Calculated properties

With r²SCAN+rVV10, we obtain for R-3m KLaO2(10-14) on Cm AlGa3N4(010) [wurtzite (11-20)] a work of separation of 1.82 J/m², a shortest distance across of 1.84 Å and an interface dipole of -3.58 eV.